| Formula | System | Functional | Electronic density of states near the Fermi level (within about 0.2 eV) [states/eV per atom] |
|---|---|---|---|
| ullmannite-type NiSbSe (001) surface | 12.1 Å film | PBEsol | 0.465 |